Computed values

## Si(111):Br with one Br per top Si, etch step (*Si)2SiBr2 + HBr(g) → (*Si)SiBr3 + *SiH (HBr breaking the Si-Si back bond; once the site has reacted with 1 HBr), 1.15 nm² surface cell
RPBE//r2SCAN+rVV10 results
remark: not checked against measurements; includes the strain of a crowded layer
energy of adsorption before the reaction step (negative if bound): 0.03 eV

## hydroxylated α-cristobalite SiO₂(101) (4.9 OH/nm², single silanols), etch step (*O)3SiF + MeOH(g) → (*O)2SiF(OCH3) + *OH (MeOH breaking the Si-O back bond), 1.63 nm² surface cell
HSE06-D3(BJ)//r2SCAN+rVV10 results
remark: not checked against measurements
energy change on adsorption of the intact reactant (negative if bound): -0.71 eV
E(product) − E(separated reactants): 0.47 eV
reaction energy ΔE at the best site identified (product minus isolated reactants): -0.13 eV

## Si(001)-(2×1):H, reaction SiH4(g) + H* → SiH3* + H2(g) (exchange with a surface group; the two bonds swap partners) at a surface Ge atom next to Ge, 2.36 nm² surface cell
ωB97M-V//r2SCAN+rVV10 results
remark: not checked against measurements
energy of adsorption before reaction, with negative values for bound states: -0.26 eV
reaction energy ΔE, separated reactants → separated products: -0.24 eV
reaction energy from separated reactants to adsorbed products, before desorption: -0.27 eV
energy of desorption of the gaseous product: 0.03 eV